Calculated properties

Task: estimate the PET-OMat-S (machine-learned potential) result for In2Ga3Al2As7 (space group R3m).
Answer: shear modulus (VRH average) 32.72 GPa, Young's modulus E in the Hill approximation 82.38 GPa, C11 105.2 GPa, C12 35.40 GPa, C13 28.74 GPa and C33 116.9 GPa

Task: estimate the PET-OMat-S (machine-learned potential) result for Fe2Pd7 (space group P-62m).
Answer: shear modulus (VRH average) 51.38 GPa, Young's modulus E in the Hill approximation 138.1 GPa, C11 242.1 GPa, C12 120.2 GPa, C13 91.31 GPa and C33 240.4 GPa

Q: What does PET-OMAD-S (machine-learned potential) give for La6HfNbBi10 (space group P-31m)?
A: The shear modulus (VRH average) is 23.11 GPa, the Young's modulus E in the Hill approximation is 60.52 GPa, the C11 is 82.24 GPa, the C12 is 41.51 GPa, the C13 is 32.32 GPa and the C33 is 99.60 GPa.

Task: estimate the PET-OMat-S (machine-learned potential) result for NpN (space group Fm-3m).
Answer: shear modulus (VRH average) 63.41 GPa, Young's modulus E in the Hill approximation 164.6 GPa, C11 268.4 GPa, C12 68.84 GPa, C44 46.43 GPa and Poisson's ratio (Hill) 0.297